Computed values

## U2RuC2 (I4/mmm)
r²SCAN results
shear modulus: 46 GPa
Young's modulus: 127 GPa

## α-CdSO4 (Pmn21)
r2SCAN+rVV10 results
shear modulus: 31 GPa
Young's modulus: 83 GPa